HSE gives N on Si's site near the interface of pseudomorphic Si0.75Ge0.25 on Si(001) (depth 2.4 Å in Si0.75Ge0.25 from interface 1, 4 Si nearest neighbours) (remark: one site in one model; this method missed its lab check; includes rebonding) a vertical charge transition level above the Si0.75Ge0.25 VBM (charge +1 → 0) of 0.48 eV, a structural relaxation energy after vertical charging, q = +1 to q = 0 of 0.32 eV and a total mass-weighted displacement, +1/0 of 5.4 amu^½ Å.